Relaxed structures from a DFT study of an N vacancy near the interface of pseudomorphic Al0.5Ga0.5N on GaN(0001)

They can include metastable forms and reference structures, such as a clean host or a free molecule. Learned potentials proposed many of the starting structures, and made any amorphous part.

A periodic cell (Al80Ga240N319, charge +3), relaxed in HSE06:
639
Lattice="12.7344 11.0283 0 -12.7344 11.0283 0 0 0 25.6158" pbc="T T T"
N 0.003 1.839 0.736
N -4.778 4.595 0.683
N -1.59 4.596 0.733
N 1.591 4.593 0.691
N 4.775 4.595 0.736
N -6.37 7.353 0.686
N -3.182 7.354 0.728
N -0.002 7.351 0.685
N 3.185 7.353 0.732
N 6.364 7.351 0.686
N -11.141 10.113 0.736
N -7.962 10.111 0.691
N -4.775 10.111 0.733
N -1.595 10.108 0.682
N 1.593 10.11 0.726
N 4.772 10.108 0.681
N 7.96 10.111 0.727
N 11.14 10.109 0.688
N -9.553 12.866 0.694
N -6.368 12.867 0.736
N -3.187 12.865 0.685
N 0.001 12.868 0.726
N 3.181 12.866 0.68
N 6.369 12.868 0.726
N 9.549 12.865 0.686
N -4.779 15.622 0.688
N -1.591 15.625 0.727
N 1.589 15.623 0.682
N 4.777 15.625 0.726
N -3.183 18.382 0.728
N -0.002 18.381 0.686
N 3.185 18.383 0.732
Ga -3.191 3.674 1.339
Ga 3.178 3.674 1.35
Ga -4.781 6.43 1.338
Ga 1.586 6.431 1.343
Ga -6.373 9.187 1.343
Ga -0.005 9.189 1.337
Ga 6.361 9.189 1.337
Ga -7.965 11.945 1.35
Ga -1.596 11.945 1.337
Ga 4.769 11.945 1.335
Ga 11.136 11.945 1.343
Ga 1.597 11.951 1.348
Ga -3.188 14.702 1.339
Ga 0.005 14.707 1.349
Ga 3.178 14.701 1.335
Ga 6.371 14.707 1.349
Ga -4.781 17.46 1.339
Ga 1.586 17.457 1.339
Ga -0.006 20.215 1.343
Ga 0.004 3.68 1.359
Ga -1.588 6.437 1.353
Ga 4.78 6.438 1.356
Ga -9.546 9.193 1.359
Ga -3.178 9.193 1.352
Ga 3.188 9.195 1.351
Ga 9.554 9.193 1.352
Ga -11.138 11.951 1.363
Ga -4.77 11.951 1.356
Ga 7.962 11.951 1.35
Ga -6.362 14.708 1.359
Ga -1.588 17.464 1.351
Ga 4.78 17.463 1.352
N -3.186 3.676 3.298
N 0.002 3.677 3.315
N 3.181 3.674 3.31
N -4.778 6.433 3.297
N -1.591 6.435 3.306
N 1.589 6.431 3.303
N 4.776 6.433 3.311
N -9.55 9.193 3.315
N -6.371 9.19 3.303
N -3.182 9.192 3.305
N -0.002 9.19 3.296
N 3.185 9.192 3.304
N 6.364 9.19 3.296
N 9.552 9.192 3.306
N -11.14 11.95 3.318
N -7.963 11.948 3.31
N -4.776 11.95 3.311
N -1.594 11.946 3.296
N 1.593 11.949 3.302
N 4.773 11.947 3.294
N 7.96 11.949 3.304
N 11.141 11.948 3.303
N -6.368 14.705 3.315
N -3.186 14.704 3.298
N 0.001 14.706 3.303
N 3.181 14.703 3.294
N 6.368 14.706 3.303
N -4.778 17.461 3.298
N -1.591 17.463 3.305
N 1.589 17.46 3.298
N 4.776 17.462 3.306
N -0.001 20.219 3.303
Ga -0.002 1.837 3.94
Ga -4.777 4.596 3.933
Ga -1.596 4.596 3.931
Ga 1.593 4.597 3.943
Ga 4.773 4.596 3.939
Ga -6.367 7.351 3.934
Ga -3.186 7.352 3.93
Ga -0.001 7.355 3.934
Ga 3.182 7.355 3.931
Ga 6.368 7.355 3.934
Ga -11.145 10.109 3.94
Ga -7.958 10.11 3.943
Ga -4.775 10.108 3.931
Ga -1.591 10.111 3.933
Ga 1.59 10.111 3.929
Ga 4.775 10.112 3.932
Ga 7.956 10.11 3.93
Ga 11.141 10.109 3.935
Ga -9.551 12.867 3.948
Ga -6.369 12.865 3.939
Ga -3.181 12.868 3.933
Ga -0.001 12.866 3.928
Ga 3.184 12.867 3.931
Ga 6.364 12.866 3.928
Ga 9.549 12.868 3.934
Ga -4.773 15.626 3.934
Ga -1.592 15.623 3.929
Ga 1.592 15.623 3.932
Ga 4.773 15.622 3.929
Ga -3.185 18.38 3.93
Ga 0 18.379 3.934
Ga 3.182 18.377 3.931
N 0.002 1.836 5.907
N -4.777 4.595 5.892
N -1.595 4.596 5.892
N 1.595 4.595 5.908
N 4.771 4.594 5.907
N -6.368 7.351 5.893
N -3.185 7.352 5.891
N -0.002 7.354 5.893
N 3.182 7.355 5.892
N 6.367 7.354 5.893
N -11.144 10.113 5.907
N -7.959 10.113 5.908
N -4.775 10.108 5.892
N -1.592 10.11 5.892
N 1.59 10.11 5.889
N 4.775 10.111 5.891
N 7.957 10.11 5.89
N 11.14 10.109 5.894
N -9.551 12.867 5.917
N -6.371 12.864 5.907
N -3.183 12.867 5.893
N -0.001 12.866 5.888
N 3.183 12.867 5.89
N 6.365 12.867 5.889
N 9.549 12.867 5.893
N -4.774 15.625 5.894
N -1.592 15.623 5.89
N 1.592 15.623 5.891
N 4.774 15.623 5.889
N -3.184 18.381 5.891
N 0 18.38 5.893
N 3.182 18.379 5.892
Ga -3.187 3.677 6.52
Ga -0.007 3.679 6.519
Ga 3.183 3.676 6.537
Ga -4.776 6.432 6.519
Ga -1.594 6.435 6.52
Ga 1.591 6.441 6.518
Ga 4.774 6.441 6.518
Ga -9.552 9.184 6.519
Ga -6.362 9.186 6.518
Ga -3.182 9.189 6.519
Ga 0 9.193 6.519
Ga 3.182 9.195 6.519
Ga 6.366 9.194 6.519
Ga 9.546 9.19 6.519
Ga -11.143 11.948 6.537
Ga -7.961 11.948 6.537
Ga -4.77 11.944 6.517
Ga -1.589 11.948 6.518
Ga 1.591 11.948 6.518
Ga 4.774 11.949 6.519
Ga 7.955 11.948 6.518
Ga 11.136 11.945 6.519
Ga -6.363 14.708 6.518
Ga -3.181 14.705 6.519
Ga 0 14.703 6.519
Ga 3.183 14.703 6.519
Ga 6.365 14.703 6.519
Ga -4.775 17.464 6.519
Ga -1.594 17.46 6.519
Ga 1.591 17.458 6.52
Ga 4.775 17.458 6.519
Ga -0.006 20.215 6.519
N -3.186 3.676 8.481
N -0.007 3.679 8.484
N 3.183 3.67 8.527
N -4.775 6.432 8.481
N -1.593 6.435 8.484
N 1.59 6.441 8.48
N 4.774 6.441 8.482
N -9.553 9.183 8.484
N -6.362 9.186 8.481
N -3.183 9.19 8.484
N 0 9.193 8.48
N 3.182 9.193 8.483
N 6.366 9.194 8.48
N 9.547 9.19 8.483
N -4.77 11.944 8.482
N -1.59 11.948 8.479
N 1.591 11.948 8.481
N 4.774 11.948 8.479
N 7.955 11.948 8.482
N 11.136 11.945 8.481
N -11.138 11.951 8.529
N -7.965 11.951 8.526
N -6.362 14.708 8.483
N -3.183 14.704 8.48
N -0.001 14.703 8.481
N 3.183 14.704 8.479
N 6.365 14.704 8.482
N -4.776 17.464 8.481
N -1.595 17.46 8.483
N 1.59 17.459 8.481
N 4.775 17.459 8.484
N -0.006 20.215 8.482
Ga -0.023 1.845 9.098
Ga -4.779 4.594 9.107
Ga -1.603 4.6 9.109
Ga 1.574 4.611 9.093
Ga 4.791 4.611 9.095
Ga -6.365 7.345 9.106
Ga -3.187 7.352 9.11
Ga -0.004 7.36 9.106
Ga 3.181 7.36 9.108
Ga 6.372 7.361 9.105
Ga -11.149 10.087 9.098
Ga -7.955 10.087 9.093
Ga -4.772 10.105 9.108
Ga -1.59 10.112 9.107
Ga 1.59 10.113 9.11
Ga 4.775 10.114 9.107
Ga 7.955 10.111 9.109
Ga 11.137 10.107 9.106
Ga -9.551 12.867 9.136
Ga -6.347 12.873 9.095
Ga -3.174 12.868 9.104
Ga 0.001 12.866 9.109
Ga 3.183 12.867 9.107
Ga 6.361 12.866 9.109
Ga 9.542 12.868 9.105
Ga -4.765 15.63 9.105
Ga -1.59 15.621 9.109
Ga 1.592 15.619 9.107
Ga 4.772 15.618 9.11
Ga -3.184 18.381 9.109
Ga -0.002 18.373 9.105
Ga 3.181 18.368 9.109
N -0.034 1.846 11.068
N -4.777 4.594 11.069
N -1.601 4.597 11.077
N 1.568 4.619 11.06
N 4.797 4.618 11.065
N -6.365 7.343 11.069
N -3.19 7.351 11.075
N -0.007 7.362 11.07
N 3.18 7.355 11.077
N 6.376 7.363 11.069
N -11.153 10.078 11.068
N -7.951 10.078 11.06
N -4.778 10.106 11.077
N -1.592 10.113 11.069
N 1.588 10.11 11.075
N 4.776 10.112 11.069
N 7.956 10.111 11.074
N 11.142 10.109 11.072
N -6.338 12.875 11.065
N -3.172 12.87 11.068
N 0 12.865 11.073
N 3.184 12.867 11.068
N 6.359 12.866 11.073
N 9.542 12.87 11.069
N -4.768 15.628 11.07
N -1.593 15.619 11.073
N 1.594 15.621 11.069
N 4.77 15.619 11.074
N -3.185 18.38 11.075
N -0.001 18.371 11.069
N 3.18 18.373 11.077
N -9.549 12.869 11.273
Ga 3.181 3.791 11.634
Ga -11.239 11.892 11.635
Ga -7.862 11.889 11.634
Ga -3.195 3.676 11.705
Ga -0.015 3.686 11.693
Ga -4.776 6.425 11.706
Ga -1.596 6.439 11.695
Ga 1.578 6.461 11.705
Ga 4.787 6.466 11.692
Ga -9.551 9.172 11.694
Ga -6.353 9.165 11.705
Ga -3.177 9.189 11.695
Ga -0.005 9.199 11.706
Ga 3.184 9.202 11.695
Ga 6.365 9.2 11.706
Ga 9.544 9.189 11.695
Ga -4.743 11.943 11.692
Ga -1.584 11.947 11.706
Ga 4.769 11.948 11.707
Ga 7.949 11.95 11.695
Ga 11.109 11.941 11.704
Ga 1.595 11.95 11.696
Ga -6.349 14.716 11.689
Ga -3.179 14.704 11.706
Ga 0.004 14.703 11.696
Ga 3.18 14.699 11.708
Ga 6.365 14.703 11.696
Ga 1.588 17.45 11.706
Ga -4.774 17.466 11.706
Ga -1.595 17.455 11.694
Ga 4.776 17.452 11.695
Ga -0.023 20.193 11.704
Al -9.545 12.87 13.491
N -11.137 11.951 13.643
N -3.215 3.66 13.679
N 0.031 3.692 13.659
N 3.157 3.686 13.656
N -4.806 6.414 13.678
N 1.559 6.417 13.681
N -1.563 6.45 13.655
N 4.808 6.457 13.656
N -9.523 9.211 13.659
N -6.399 9.171 13.681
N -3.153 9.207 13.656
N -0.032 9.175 13.678
N 3.213 9.209 13.656
N 6.336 9.177 13.677
N 9.577 9.207 13.656
N -7.965 11.92 13.656
N -1.619 11.93 13.677
N 4.743 11.93 13.678
N 11.106 11.929 13.681
N -4.74 11.965 13.656
N 1.622 11.965 13.654
N 7.984 11.966 13.653
N -6.338 14.722 13.657
N -3.215 14.687 13.678
N 0.03 14.722 13.655
N 3.152 14.686 13.679
N 6.396 14.722 13.655
N -4.806 17.444 13.678
N 1.562 17.443 13.679
N -1.565 17.476 13.653
N 4.803 17.478 13.655
N -0.034 20.197 13.681
Ga -0.016 1.843 14.247
Al 1.583 4.601 14.233
Ga 4.79 4.61 14.24
Al -6.369 7.341 14.249
Al -0.01 7.36 14.249
Ga -11.147 10.094 14.247
Al -7.96 10.1 14.233
Ga -6.348 12.873 14.24
Al 9.534 12.87 14.248
Al -0.004 18.365 14.248
Al -4.782 4.593 14.256
Ga -1.601 4.602 14.269
Ga -3.185 7.353 14.269
Ga 3.185 7.364 14.263
Al 6.375 7.363 14.25
Ga -4.767 10.106 14.263
Al -1.592 10.112 14.255
Ga 1.592 10.115 14.27
Al 4.773 10.113 14.257
Ga 7.957 10.115 14.268
Al 11.132 10.104 14.25
Al -3.171 12.869 14.25
Ga 0.007 12.868 14.27
Al 3.181 12.865 14.258
Ga 6.362 12.869 14.27
Al -4.766 15.629 14.256
Ga -1.586 15.622 14.268
Al 1.591 15.617 14.257
Ga 4.775 15.619 14.271
Ga -3.18 18.381 14.268
Ga 3.184 18.369 14.269
N 1.55 4.575 16.145
N -7.998 10.085 16.145
N -3.196 12.855 16.149
N 9.494 12.857 16.149
N -0.036 18.337 16.149
N -0.001 1.856 16.22
N -4.811 4.575 16.155
N -1.561 4.61 16.232
N 4.821 4.63 16.217
N -6.402 7.318 16.15
N -0.048 7.343 16.15
N 6.353 7.349 16.15
N -3.16 7.368 16.231
N 3.212 7.367 16.232
N -11.129 10.101 16.22
N -4.75 10.127 16.232
N -1.628 10.095 16.155
N 1.618 10.125 16.231
N 4.743 10.091 16.156
N 7.989 10.132 16.23
N 11.107 10.089 16.157
N 3.15 12.847 16.155
N -6.315 12.889 16.217
N 0.034 12.883 16.23
N 6.387 12.885 16.23
N -4.81 15.604 16.156
N -1.563 15.635 16.23
N 1.56 15.603 16.155
N 4.8 15.639 16.231
N -3.152 18.395 16.23
N 3.211 18.402 16.232
Ga -3.204 3.678 16.804
Al -0.016 3.683 16.812
Ga -4.78 6.415 16.804
Al -1.597 6.439 16.799
Ga 1.551 6.5 16.806
Al 4.813 6.503 16.796
Ga -6.332 9.123 16.806
Al -9.554 9.174 16.812
Al -3.169 9.189 16.798
Ga -0.014 9.202 16.803
Al 3.188 9.208 16.798
Ga 6.361 9.203 16.803
Al 9.541 9.187 16.799
Al -4.698 11.946 16.797
Ga -1.582 11.944 16.803
Ga 4.76 11.945 16.802
Ga 11.043 11.933 16.804
Al 1.6 11.952 16.798
Al 7.942 11.953 16.798
Al -6.341 14.72 16.812
Ga -3.183 14.703 16.804
Al 0.008 14.704 16.797
Ga 3.174 14.694 16.802
Al 6.366 14.706 16.797
Al -1.595 17.448 16.798
Ga 1.585 17.44 16.804
Ga -4.775 17.461 16.804
Al 4.775 17.453 16.799
Ga -0.062 20.141 16.804
Ga 3.176 4.089 16.929
Al -11.538 11.72 16.941
Ga -7.606 11.736 16.929
N 0.031 3.696 18.695
N 4.81 6.449 18.686
N -1.559 6.454 18.69
N -9.519 9.21 18.695
N -3.153 9.212 18.69
N 3.217 9.207 18.69
N 9.585 9.211 18.69
N -11.114 11.965 18.687
N -4.745 11.97 18.686
N 1.625 11.966 18.691
N 7.992 11.967 18.69
N -6.333 14.725 18.695
N 0.033 14.724 18.691
N 6.4 14.724 18.691
N -1.559 17.481 18.69
N 4.808 17.482 18.691
N -3.217 3.658 18.76
N 3.151 3.662 18.755
N -4.809 6.416 18.759
N 1.559 6.41 18.755
N -6.404 9.175 18.756
N -0.033 9.171 18.759
N 6.335 9.172 18.759
N -7.989 11.928 18.755
N -1.624 11.929 18.759
N 4.742 11.928 18.76
N 11.112 11.93 18.756
N -3.216 14.686 18.76
N 3.151 14.686 18.76
N -4.808 17.444 18.759
N 1.559 17.443 18.76
N -0.031 20.202 18.756
Al -4.788 4.591 19.337
Ga -1.601 4.61 19.344
Al -6.374 7.338 19.34
Ga -3.179 7.359 19.339
Al -0.015 7.356 19.34
Ga 3.192 7.367 19.343
Al 6.369 7.358 19.339
Ga -4.761 10.112 19.344
Al -1.597 10.108 19.336
Ga 1.599 10.117 19.337
Al 4.769 10.109 19.335
Ga 7.965 10.117 19.339
Al 11.128 10.102 19.343
Al -9.562 12.861 19.33
Al -3.178 12.866 19.339
Ga 0.012 12.871 19.337
Al 3.177 12.862 19.334
Ga 6.37 12.872 19.337
Al 9.531 12.867 19.341
Al -4.766 15.629 19.341
Ga -1.579 15.626 19.339
Al 1.586 15.615 19.335
Ga 4.782 15.622 19.337
Ga -3.174 18.386 19.339
Al -0.009 18.365 19.341
Ga 3.191 18.365 19.343
Ga -0.029 1.869 19.376
Al 1.55 4.607 19.368
Ga 4.824 4.622 19.376
Ga -11.131 10.07 19.376
Al -7.971 10.068 19.368
Ga -6.321 12.896 19.376
N -4.811 4.576 21.224
N 1.556 4.573 21.235
N -6.404 7.335 21.225
N -0.034 7.33 21.225
N 6.33 7.33 21.224
N -7.997 10.092 21.235
N -1.629 10.089 21.224
N 4.739 10.088 21.224
N 11.108 10.091 21.226
N -9.587 12.846 21.204
N -3.222 12.846 21.225
N 3.148 12.846 21.223
N 9.517 12.846 21.226
N -4.813 15.602 21.226
N 1.556 15.605 21.224
N -0.036 18.363 21.226
N 0.03 1.857 21.304
N -1.561 4.612 21.295
N 4.804 4.611 21.305
N -3.154 7.37 21.293
N 3.213 7.367 21.294
N -11.112 10.128 21.304
N -4.748 10.128 21.294
N 1.621 10.126 21.293
N 7.989 10.127 21.293
N -6.339 12.885 21.305
N 0.029 12.884 21.293
N 6.397 12.884 21.293
N -1.563 15.641 21.294
N 4.805 15.643 21.293
N -3.154 18.398 21.294
N 3.213 18.401 21.295
Ga -3.198 3.671 21.874
Al -0.002 3.684 21.888
Ga 3.171 3.67 21.885
Ga -4.786 6.426 21.872
Al -1.588 6.438 21.874
Ga 1.58 6.436 21.881
Al 4.78 6.445 21.881
Al -9.545 9.186 21.888
Ga -6.372 9.18 21.881
Al -3.176 9.193 21.872
Ga -0.011 9.187 21.87
Al 3.188 9.197 21.871
Ga 6.355 9.187 21.87
Al 9.552 9.193 21.873
Ga -7.971 11.941 21.885
Al -4.763 11.947 21.882
Ga -1.6 11.941 21.87
Ga 4.763 11.942 21.867
Ga 11.122 11.937 21.883
Al -11.137 11.951 21.882
Al 1.597 11.951 21.868
Al 7.96 11.951 21.871
Al -6.355 14.712 21.889
Ga -3.192 14.699 21.873
Al 0.006 14.707 21.87
Ga 3.173 14.698 21.868
Al 6.371 14.707 21.869
Ga -4.785 17.458 21.873
Al -1.588 17.463 21.872
Ga 1.58 17.452 21.873
Al 4.781 17.462 21.873
Ga -0.019 20.208 21.883
N -3.217 3.657 23.825
N 0.035 3.696 23.77
N 3.149 3.654 23.828
N -4.811 6.415 23.823
N 1.558 6.412 23.828
N -1.557 6.453 23.763
N 4.809 6.452 23.767
N -9.517 9.212 23.77
N -6.403 9.173 23.828
N -3.151 9.212 23.762
N -0.035 9.17 23.822
N 3.218 9.209 23.761
N 6.333 9.17 23.823
N 9.587 9.212 23.762
N -7.996 11.93 23.828
N -1.627 11.928 23.822
N 4.741 11.927 23.821
N 11.11 11.928 23.829
N -11.105 11.97 23.765
N -4.743 11.968 23.767
N 1.626 11.967 23.759
N 7.995 11.968 23.761
N -6.333 14.725 23.771
N -3.219 14.685 23.824
N 0.034 14.725 23.76
N 3.149 14.686 23.821
N 6.402 14.725 23.76
N -4.81 17.442 23.825
N 1.558 17.444 23.825
N -1.557 17.483 23.762
N 4.809 17.484 23.762
N -0.034 20.201 23.829
Ga 0.004 1.842 24.406
Al -4.782 4.593 24.404
Ga -1.59 4.6 24.402
Al 1.587 4.594 24.413
Ga 4.781 4.6 24.407
Al -6.372 7.349 24.407
Ga -3.18 7.356 24.396
Al -0.006 7.352 24.407
Ga 3.188 7.358 24.402
Al 6.364 7.352 24.407
Ga -11.138 10.113 24.406
Al -7.963 10.107 24.413
Ga -4.769 10.112 24.402
Al -1.596 10.108 24.403
Ga 1.597 10.114 24.394
Al 4.771 10.108 24.402
Ga 7.963 10.113 24.395
Al 11.136 10.107 24.41
Al -9.556 12.865 24.419
Ga -6.361 12.87 24.407
Al -3.186 12.865 24.407
Ga 0.006 12.87 24.393
Al 3.179 12.864 24.4
Ga 6.371 12.87 24.393
Al 9.544 12.865 24.407
Al -4.777 15.623 24.41
Ga -1.585 15.627 24.395
Al 1.588 15.62 24.402
Ga 4.78 15.626 24.394
Ga -3.178 18.384 24.397
Al -0.004 18.377 24.407
Ga 3.189 18.381 24.401
